Calculated properties

With G0W0@ωB97X-D3(BJ)//ωB97X-D3(BJ), we obtain for gaseous WOCl4(NCMe) (name: (acetonitrile)tetrachlorooxotungsten) (remark: not checked against measurements) a binding energy of occupied level 19 (counted from the highest, with levels of like energy grouped) of 29.1 eV and a binding energy of occupied level 20 (counted from the highest, with levels of like energy grouped) of 30.2 eV. Calculations on gaseous Co(tBu-dad) (name: (1,4-di-tert-butyl-1,4-diazabutadiene)cobalt) with G0W0@ωB97X-D3(BJ)//ωB97X-D3(BJ) (remark: not checked against measurements; a ground state's spin is unsure) yield a binding energy of occupied level 19 (counted from the highest, with levels of like energy grouped) of 12.1 eV, a binding energy of occupied level 20 (counted from the highest, with levels of like energy grouped) of 12.5 eV, a binding energy of occupied level 21 (counted from the highest, with levels of like energy grouped) of 12.8 eV, a binding energy of occupied level 22 (counted from the highest, with levels of like energy grouped) of 12.9 eV, a binding energy of occupied level 23 (counted from the highest, with levels of like energy grouped) of 13.0 eV and a binding energy of occupied level 24 (counted from the highest, with levels of like energy grouped) of 13.8 eV.